First-principles data

Within transition-state theory on r2SCAN+rVV10, the reaction N-H* + BCl3 → N-BCl2* + HCl (first ligand exchange) on (10-10) face of AlN with all outermost Al singly NH2-terminated and all outermost N singly H-terminated (in-plane supercell area of 0.93 nm²) (remark: this method missed its lab check on barriers; a lower path may exist; the products lie above the transition state) is found to have a log10 of the rate constant of crossing the barrier in s⁻¹ (from the adsorbed state, 100 °C) of 10.7, a log10 of the rate constant of crossing the barrier in s⁻¹ (from the adsorbed state, 200 °C) of 11.1, a log10 of the rate constant of crossing the barrier in s⁻¹ (from the adsorbed state, 300 °C) of 11.3 and a log10 of the rate constant of crossing the barrier in s⁻¹ (from the adsorbed state, 400 °C) of 11.5. Within transition-state theory on HSE06-D3(BJ)//r2SCAN+rVV10, the etch step (*O)3ZrF + HCl(g) → (*O)2ZrClF···*OH (HCl adding across the Zr-O back bond; Zr in place of the reacting Si atom) on α-cristobalite SiO2(101) slab terminated by 4.9 single Si–OH groups per nm² of surface (simulation cell of 1.63 nm²) (remark: r2SCAN+rVV10 missed its lab check on barriers; a lower adsorbed state, with the proton already passed, may exist) is found to have a log10 of the rate constant of crossing the barrier in s⁻¹ (from the adsorbed state, 25 °C) of 8.3, a log10 of the rate constant of crossing the barrier in s⁻¹ (from the adsorbed state, 250 °C) of 9.9 and a log10 of the rate constant of crossing the barrier in s⁻¹ (from the adsorbed state, 600 °C) of 10.7. Within transition-state theory on r2SCAN+rVV10, the reaction SiH2* → Si* + H2(g) (elimination from an adsorbed fragment; the group's H leaves with one of its own H atoms) bridging the two atoms of one dimer (Si and Si) on Si(001)-(2×1) with no spectator adsorbates around the reaction site (A = 2.36 nm² per surface cell) (remark: not checked against measurements; a higher saddle may lie on the way) is found to have a log10 of the rate constant of crossing the barrier in s⁻¹ (400 °C) of 1.3, a log10 of the rate constant of crossing the barrier in s⁻¹ (600 °C) of 4.3, a log10 of the rate constant of crossing the barrier in s⁻¹ (800 °C) of 6.3 and a log10 of the rate constant of crossing the barrier in s⁻¹ (1000 °C) of 7.6. Within transition-state theory on HSE06-D3(BJ)//r2SCAN+rVV10, the reaction P (adatom) + As (top layer) → P (top layer) + As (adatom) (an adatom's exchange into the top layer) on clean (110)-oriented InAs surface (A = 1.57 nm² per surface cell) (remark: not checked against measurements; a lower path may exist) is found to have a log10 of the rate constant of crossing the barrier in s⁻¹ (400 °C) of 8.6, a log10 of the rate constant of crossing the barrier in s⁻¹ (550 °C) of 9.3 and a log10 of the rate constant of crossing the barrier in s⁻¹ (700 °C) of 9.8. Within transition-state theory on RPBE//r2SCAN+rVV10, the reaction GeH2(g) + H* → GeH3* (insertion in a surface bond) at a surface Ge atom on H-covered Ge(110) (1.36 nm² cell) (remark: not checked against measurements) is found to have a log10 of the rate constant of crossing the barrier in s⁻¹ (from the adsorbed state, 300 °C) of 12.1. Within transition-state theory on HSE06-D3(BJ)//r2SCAN+rVV10, the reaction N-H* + SiH2(NEt2)2 → N-SiH(NEt2)2* + H2 (first ligand exchange) on β-Si3N4(0001) (NH2: 6.0/nm², NH: 6.0/nm²) (in-plane supercell area of 1.50 nm²) (remark: r2SCAN+rVV10 missed its lab check on barriers) is found to have a log10 of the rate constant of crossing the barrier in s⁻¹ (from the adsorbed state, 100 °C) of -5.1, a log10 of the rate constant of crossing the barrier in s⁻¹ (from the adsorbed state, 200 °C) of -1.5, a log10 of the rate constant of crossing the barrier in s⁻¹ (from the adsorbed state, 300 °C) of 0.8 and a log10 of the rate constant of crossing the barrier in s⁻¹ (from the adsorbed state, 400 °C) of 2.5. The reaction HfCl4 → HfCl3* + Cl* (dissociative adsorption) on clean (100) surface of TiN (A = 1.16 nm² per surface cell) was studied in transition-state theory on RPBE//r2SCAN+rVV10 (remark: r2SCAN+rVV10 missed its lab check on barriers; its electronic state is in doubt), where its log10 of the rate constant of crossing the barrier in s⁻¹ (from the adsorbed state, 100 °C) equals -5.8, its log10 of the rate constant of crossing the barrier in s⁻¹ (from the adsorbed state, 200 °C) equals -1.8, its log10 of the rate constant of crossing the barrier in s⁻¹ (from the adsorbed state, 300 °C) equals 0.9 and its log10 of the rate constant of crossing the barrier in s⁻¹ (from the adsorbed state, 400 °C) equals 2.8. The reaction O-H* + HfCl4 → O-HfCl3* + HCl (first ligand exchange) on hydroxylated hexagonal La2O3(0001), with 10.0 OH per nm² (1.20 nm² cell) was studied in transition-state theory on HSE06-D3(BJ)//r2SCAN+rVV10 (remark: r2SCAN+rVV10 missed its lab check on barriers; a higher saddle may lie on the way; a lower path may exist; other bonds change too; the saddle may be that of another motion), where its log10 of the rate constant of crossing the barrier in s⁻¹ (from the adsorbed state, 100 °C) equals -14.7, its log10 of the rate constant of crossing the barrier in s⁻¹ (from the adsorbed state, 200 °C) equals -8.9, its log10 of the rate constant of crossing the barrier in s⁻¹ (from the adsorbed state, 300 °C) equals -5.1 and its log10 of the rate constant of crossing the barrier in s⁻¹ (from the adsorbed state, 400 °C) equals -2.4. Within transition-state theory on rev-vdW-DF2//r2SCAN+rVV10, the reaction PH3(g) → PH2* + H* (dissociative adsorption; PH2 goes to the Si atom and H to the Ge atom) at two neighbouring rebonded atoms at a step's foot (bare Si and bare Ge) on stepped Si(001)-(2×1) with rebonded SB steps, H-terminated except at the reaction site (A = 4.73 nm² per surface cell) (remark: r2SCAN+rVV10 missed its lab check on barriers) is found to have a log10 of the rate constant of crossing the barrier in s⁻¹ (from the adsorbed state, 400 °C) of 11.3, a log10 of the rate constant of crossing the barrier in s⁻¹ (from the adsorbed state, 600 °C) of 11.5, a log10 of the rate constant of crossing the barrier in s⁻¹ (from the adsorbed state, 800 °C) of 11.7 and a log10 of the rate constant of crossing the barrier in s⁻¹ (from the adsorbed state, 1000 °C) of 11.8. Within transition-state theory on rev-vdW-DF2//r2SCAN+rVV10, the reaction O-H* + AlMe2Cl → O-AlMeCl* + CH4 (first ligand exchange) on OH-terminated α-Al2O3(0001) with a bridging-OH coverage of 15.3 per nm² (A = 1.37 nm² per surface cell) (remark: r2SCAN+rVV10 missed its lab check on barriers) is found to have a log10 of the rate constant of crossing the barrier in s⁻¹ (from the adsorbed state, 100 °C) of 6.0, a log10 of the rate constant of crossing the barrier in s⁻¹ (from the adsorbed state, 200 °C) of 7.4, a log10 of the rate constant of crossing the barrier in s⁻¹ (from the adsorbed state, 300 °C) of 8.3 and a log10 of the rate constant of crossing the barrier in s⁻¹ (from the adsorbed state, 400 °C) of 8.9. Within transition-state theory on ωB97M-V//r2SCAN+rVV10, the reaction O-H* + HfCl4 → O-HfCl3* + HCl (first ligand exchange) on GaN(0001), with OH on three in four of the top Ga atoms and H2O on the rest (A = 1.05 nm² per surface cell) (remark: r2SCAN+rVV10 missed its lab check on barriers; other bonds change too; the polar slab has an unscreened field) is found to have a log10 of the rate constant of crossing the barrier in s⁻¹ (from the adsorbed state, 100 °C) of -4.5, a log10 of the rate constant of crossing the barrier in s⁻¹ (from the adsorbed state, 200 °C) of -1.0, a log10 of the rate constant of crossing the barrier in s⁻¹ (from the adsorbed state, 300 °C) of 1.4 and a log10 of the rate constant of crossing the barrier in s⁻¹ (from the adsorbed state, 400 °C) of 3.0. Within transition-state theory on ωB97M-V//r2SCAN+rVV10, the etch step *TiF + *O + HF(g) + HF(g) → *TiF-F + *O-H + HF(g) (HF splitting its H-F bond over TiF and O, with a second HF as the proton's relay) on fluorinated rutile TiO2(110), with 5.2 terminal F and 5.2 bridging F per nm² (1.15 nm² cell) (remark: not checked against measurements; sensitive to the slab's thickness; the products lie above the transition state; the surface is metastable, as it has a lower form) is found to have a log10 of the rate constant of crossing the barrier in s⁻¹ (from the adsorbed state, 25 °C) of -12.5, a log10 of the rate constant of crossing the barrier in s⁻¹ (from the adsorbed state, 250 °C) of -2.6 and a log10 of the rate constant of crossing the barrier in s⁻¹ (from the adsorbed state, 600 °C) of 2.5. Within transition-state theory on RPBE//r2SCAN+rVV10, the reaction PH2* → PH* + H* (decomposition of an adsorbed fragment; the group's H moves to a surface C atom that is two bonds from its site) at two neighbouring atoms of a step's edge (C-PH2 and bare C) on otherwise H-covered 4H-SiC(0001) with bilayer steps (2.62 nm² cell) (remark: r2SCAN+rVV10 missed its lab check on barriers) is found to have a log10 of the rate constant of crossing the barrier in s⁻¹ (from the start of the path, 1100 °C) of 11.4, a log10 of the rate constant of crossing the barrier in s⁻¹ (from the start of the path, 1350 °C) of 11.6 and a log10 of the rate constant of crossing the barrier in s⁻¹ (from the start of the path, 1600 °C) of 11.8. Within transition-state theory on HSE06-D3(BJ)//r2SCAN+rVV10, the reaction HfCl4 → HfCl3* + Cl* (dissociative adsorption) on bare β-phase Ga2O3 (010) surface (A = 1.37 nm² per surface cell) (remark: r2SCAN+rVV10 missed its lab check on barriers) is found to have a log10 of the rate constant of crossing the barrier in s⁻¹ (from the adsorbed state, 100 °C) of 10.3, a log10 of the rate constant of crossing the barrier in s⁻¹ (from the adsorbed state, 200 °C) of 10.8, a log10 of the rate constant of crossing the barrier in s⁻¹ (from the adsorbed state, 300 °C) of 11.1 and a log10 of the rate constant of crossing the barrier in s⁻¹ (from the adsorbed state, 400 °C) of 11.3. Within transition-state theory on ωB97M-V//r2SCAN+rVV10, the reaction O-H* + O-MoO2Cl* → (O)2MoO2* + HCl (later ligand exchange; following O-H* + MoO2Cl2 → O-MoO2Cl* + HCl; the grafted Mo is bonded to one O and one OH of the surface) on amorphous InGaZnO4 with 6.9 OH per nm² (1.16 nm² cell) (remark: r2SCAN+rVV10 missed its lab check on barriers; one patch of a glass that a learned potential made; the products lie above the transition state) is found to have a log10 of the rate constant of crossing the barrier in s⁻¹ (100 °C) of 3.2, a log10 of the rate constant of crossing the barrier in s⁻¹ (200 °C) of 5.1, a log10 of the rate constant of crossing the barrier in s⁻¹ (300 °C) of 6.4 and a log10 of the rate constant of crossing the barrier in s⁻¹ (400 °C) of 7.3. Within transition-state theory on RPBE//r2SCAN+rVV10, the etch step *RhCl2 + *Cl → RhCl3(g) (the Rh is an adatom, and takes Cl from the terrace) on Rh(111) with 1.0 Cl per nm² on its terrace (0.99 nm² cell) (remark: not checked against measurements; a higher saddle may lie on the way; its electronic state is in doubt; r2SCAN+rVV10's magnetism here may be an artefact; the products lie above the transition state) is found to have a log10 of the rate constant of crossing the barrier in s⁻¹ (25 °C) of 5.7, a log10 of the rate constant of crossing the barrier in s⁻¹ (250 °C) of 8.7 and a log10 of the rate constant of crossing the barrier in s⁻¹ (600 °C) of 10.3. The reaction AsH2* → AsH* + H* (decomposition of an adsorbed fragment; the group's H moves to a surface As atom that is three or more bonds from its site, and its As atom bonds to a surface As atom that is three or more bonds from its site) at two bonded surface atoms (Ga-AsH2 and As-H) on otherwise uncovered (110) surface of GaAs (A = 1.35 nm² per surface cell) was studied in transition-state theory on r2SCAN+rVV10 (remark: this method missed its lab check on barriers; a lower path may exist), where its log10 of the rate constant of crossing the barrier in s⁻¹ (400 °C) equals 0.3, its log10 of the rate constant of crossing the barrier in s⁻¹ (550 °C) equals 2.6 and its log10 of the rate constant of crossing the barrier in s⁻¹ (700 °C) equals 4.1. The reaction CH3* + H* → CH4(g) (recombinative desorption) at two neighbouring top atoms (Al-CH3 and Ga-H) on otherwise H-covered GaN(0001) (H on three top atoms in four, 1.05 nm² cell) was studied in transition-state theory on RPBE//r2SCAN+rVV10 (remark: r2SCAN+rVV10 missed its lab check on barriers), where its log10 of the rate constant of crossing the barrier in s⁻¹ (700 °C) equals 2.5, its log10 of the rate constant of crossing the barrier in s⁻¹ (900 °C) equals 4.3 and its log10 of the rate constant of crossing the barrier in s⁻¹ (1100 °C) equals 5.6. Within transition-state theory on rev-vdW-DF2//r2SCAN+rVV10, the reaction O-H* + InMe3 → O-InMe2* + CH4 (first ligand exchange) on hydroxylated MgO(111), with 13.1 bridging OH per nm² (in-plane supercell area of 0.91 nm²) (remark: r2SCAN+rVV10 missed its lab check on barriers) is found to have a log10 of the rate constant of crossing the barrier in s⁻¹ (from the adsorbed state, 100 °C) of 3.5, a log10 of the rate constant of crossing the barrier in s⁻¹ (from the adsorbed state, 200 °C) of 5.5, a log10 of the rate constant of crossing the barrier in s⁻¹ (from the adsorbed state, 300 °C) of 6.7 and a log10 of the rate constant of crossing the barrier in s⁻¹ (from the adsorbed state, 400 °C) of 7.7. The reaction H* + H* → H2(g) (recombinative desorption) at two neighbouring top atoms (C-H and C-H) on H-covered diamond(111) (in-plane supercell area of 0.88 nm²) was studied in transition-state theory on rev-vdW-DF2//r2SCAN+rVV10 (remark: r2SCAN+rVV10 missed its lab check on barriers; a spin crossing wasn't calculated; its electronic state is in doubt), where its log10 of the rate constant of crossing the barrier in s⁻¹ (700 °C) equals -5.1, its log10 of the rate constant of crossing the barrier in s⁻¹ (900 °C) equals -1.6 and its log10 of the rate constant of crossing the barrier in s⁻¹ (1100 °C) equals 0.8.